First-principles data

formula, case, functional, remark, shortest bond length Al-Ru [Å], longest bond length Al-Ru [Å], shortest bond length Al-Al [Å], longest bond length Al-Al [Å], bond length Al-Ru (to the adsorbate) [Å]
pristine RuAl (110) facet, "surface Al atom (bonded to 6 Ru and 4 Al, and to Ru of the adsorbate; level with the adsorbate-free surface's top heavy atom; one of 2 alike) beside reacted (benzene)(1,3-cyclohexadiene)ruthenium (split into C12H13Ru (on Al and Ru) and H (on Ru)), at a coverage of 1.00/nm²", r²SCAN+rVV10, other products may be lower, 2.53, 2.68, 2.90, 2.97, 2.56